{"formula": "Fe3Pt2Ni", "sg": "P4/mmm", "case": "(110) surface, 7.5 Å film", "xc": "GGA-PBEsol", "surface energy σ [J m-2]": 2.53}
{"formula": "MgSn7O8", "sg": "Amm2", "case": "sheet, 1 layer", "xc": "rMS-RPBEl", "remark": "doubtful", "electron affinity (EA) [eV]": 2.05}
{"formula": "Sc2AsSe", "sg": "P63/mmc", "xc": "r2SCAN meta-GGA", "a [Å]": 3.843, "lattice parameter c [Å]": 12.90}
{"formula": "ilmenite NiTiO₃", "sg": "R-3", "case": "Cu_{Ni} center, 25% Cu-doped", "xc": "GGA-PBEsol", "remark": "not the ground state; doubtful: the cell isn't fully relaxed", "total spin moment ms of the cell [Bohr magnetons]": 5, "largest on-site spin moment [Bohr magnetons]": 1.470}
{"formula": "In₄NAs₂Sb", "sg": "R3m", "case": "neutral In_{As} center (site 1 of 2), supercell size: 32 atoms", "xc": "r²SCAN+SOC", "mean density of states in a window of roughly ±0.4 eV centred on EF [states/eV per atom]": 0.155}
{"formula": "In₂Al₆SnSb₇", "sg": "Imm2", "case": "large pair separation", "xc": "r2SCAN meta-GGA", "remark": "doubtful: the cells may differ in a second way, such as a distortion that only some of them made, so their differences needn't come from the stated change", "calculated largest energy gap near the Fermi level [eV]": 0.781}
{"formula": "Na₂H₄AlO₄Cl", "sg": "P4/nmm", "case": "neutral Na_{Al} center, supercell size: 48 atoms", "xc": "r²SCAN+D4", "total spin moment ms of the cell [Bohr magnetons]": 2, "largest on-site spin moment [Bohr magnetons]": 0.190}
{"formula": "NbVB", "sg": "I4/mmm", "xc": "GGA-PBEsol", "mean atomic volume [Å^3/atom]": 11.8}